Within r2SCAN meta-GGA, (0001) cleavage through a layer of substitutional Zr on Ru sites in Ru (P63/mmc) (Γ_Zr = 3.95 nm⁻² (1 per 4 primitive 2D cells), cell charge q = 0, cleaved between atomic planes spaced by 2.13 Å) is found to have a normal traction T_n at rigid opening δ = 2.2 Å of 7.66 GPa.
Within r2SCAN meta-GGA, cleavage through a sheet of Zr on Ir sites in the (111) plane of Ir (Fm-3m) (3.91 Zr per nm² or 1 per 4 primitive cells of the plane, neutral cell, cut between atomic planes 2.22 Å apart) is found to have a normal traction T_n at rigid opening δ = 0.25 Å of 34.0 GPa, a normal traction T_n at rigid opening δ = 0.45 Å of 39.9 GPa, a normal traction T_n at rigid opening δ = 0.65 Å of 37.5 GPa, a normal traction T_n at rigid opening δ = 0.9 Å of 30.4 GPa, a normal traction T_n at rigid opening δ = 1.4 Å of 16.2 GPa and a normal traction T_n at rigid opening δ = 2.2 Å of 4.73 GPa.
Cleavage on the (111) plane of CuPd (Pm-3m) (cut between atomic planes 0.86 Å apart, with Cu outermost on one side and Pd on the other) was studied in r2SCAN meta-GGA, where its normal traction T_n at rigid opening δ = 0.15 Å equals 12.7 GPa, its normal traction T_n at rigid opening δ = 0.3 Å equals 19.2 GPa, its normal traction T_n at rigid opening δ = 0.45 Å equals 22.1 GPa, its normal traction T_n at rigid opening δ = 0.6 Å equals 22.8 GPa, its normal traction T_n at rigid opening δ = 0.8 Å equals 21.9 GPa and its normal traction T_n at rigid opening δ = 1.05 Å equals 19.4 GPa.